First-principles data

Task: estimate the ωB97X-V result for the transition structure for gas-phase ligand exchange, WBr5 + SiH3N(CH3)2 → W(N(CH3)2)Br4 + SiH3Br (on the doublet potential energy surface).
Answer: r_Si–Br (forming bond) 2.45 angstrom and forming-bond Si-Br Mayer BO 0.69

Task: estimate the B3LYP-D4/C-PCM result for the intermediate in the aqueous cleavage of the Si-Br bond of Si(SiH3)3-Br (a cluster model of silicon after a halogen's etch) by acid hydrolysis with H3O⁺ (4 further explicit waters, etchant at 1 mol/L, associative path; at this point: adduct).
Answer: Si–Br distance to the leaving group 2.743 angstrom, d(Si–O) of the new bond 1.929 angstrom and ∠(new ligand–central atom–leaving group) 178 degrees